bare (100) face of TiN, surface Ti atom (bonded to 5 N, and to Cl of the adsorbate; level with the adsorbate-free surface's top heavy atom; one of 5 alike) beside reacted WCl6 (split into Cl4W (on N and Ti) and 2 × Cl (on Ti)), coverage 0.86 per nm² by r2SCAN+rVV10 (remark: other products may be lower) -> minimum Ti–N bond length 2.05 angstrom, longest Ti–N bond length 2.18 angstrom, distance from surface Ti to the bonded Cl atom of the adsorbate 2.47 angstrom